When Cs2TaNbO6 [P4/mmm] is calculated with DFT-LDA, the mean electron mass is 0.40 electron masses.